Calculated properties

| crystal | system | functional | remark | result |
|---|---|---|---|---|
| ScI₃(ads) on (Al,Sc)-terminated Al₃Sc(111) with H preadsorbed at 10.3 nm⁻² | in-plane cell area 1.16 nm² | RPBE//rev-vdW-DF2 | the same calculation in rev-vdW-DF2 missed its lab check on clean surfaces | Ead (negative = bound) -1.42 eV; shift in adsorption energy vs. the clean surface (positive if weaker) 0.79 eV |
| clean strained-Ge (001) surface (2×1, −3.0% in-plane strain) | neutral Bi atom on Ge's site, A = 1.20 nm² per surface cell | RPBE//r2SCAN+rVV10 | r2SCAN+rVV10 missed its lab check; includes a rearrangement of the surface | segregation energy from the ninth to the top atomic layer, negative if favourable -2.36 eV; E_seg, 9th → 3rd layer, under a dimer row (negative if favorable) -0.50 eV |
| reaction CO* → C* + O* on Si-terminated NiSi2(111) precovered with 7.8 CO per nm² | in-plane cell area 1.15 nm² | rev-vdW-DF2 | this method missed its lab check on clean surfaces' barriers; the surface itself rearranges; an adsorbed state may be short-lived; the layer has a lower arrangement that the search missed; the layer is metastable | activation energy from the adsorbed reactant 1.49 eV |
| α-cristobalite SiO2(101) with 4.9 single silanols per nm² | band of the Si-O stretch of OH bonded to Si (mixed with the motion of the slab's own bonds; 3 modes per cell) at the reacting site after the step O-HfCl3* + O → O-HfOCl2* + Cl (earlier: HfCl4 binds at O-H and loses Cl as HCl), 1.6 nm² cell | rev-vdW-DF2 | such values missed their lab check in r2SCAN+rVV10; the product may have lower forms | intensity-weighted mean harmonic frequency 958 cm^-1 |